First-principles data

crystal, symmetry, system, method, work function [eV]
SrMgZnGe2, "I-4m2, No. 119", "(1 0 0)-oriented surface, 8.8 Å slab", PBEsol, 3.38
Ti6Ni2N, "C2/m, No. 12", "(1 0 0)-oriented surface, 15.1 Å slab", PBEsol, 4.62
Sc3AuAl2, -, "(110) film, about 10 Å thick, with Ga for the outermost Al", r2SCAN, 4.00
Ti2Pt3Cu3, "R32, No. 155", "(10-10)-oriented surface, 6.1 Å slab", PBEsol, 4.59